Simulation summary

| crystal | case | functional | remark | O 1s core-level shift relative to the same atom in the defect-free structure [eV] | initial-state part of the defect-induced O 1s BE shift (same atom, with vs. without the defect) [eV] | final-state term of ΔE_B(O 1s) relative to the same atom in the defect-free model [eV] |
|---|---|---|---|---|---|---|
| a-HfO2 on a-SiO2 | O atom (bonded to 2 Si at 1.59 to 1.64 Å with an angle of 124°; 2.7 Å from the defect's centre; 2.2 Å into the amorphous SiO2 from the interface) at an O vacancy with added 2 F (charge 0; 0.5 Å into the amorphous HfO2 from the interface) in a stack | PBEsol ΔSCF on HSE06 geometries | atoms' shifts narrowly missed their lab check; one small model of the interface; includes a wider rearrangement of the stack | 0.60 | 0.49 | 0.11 |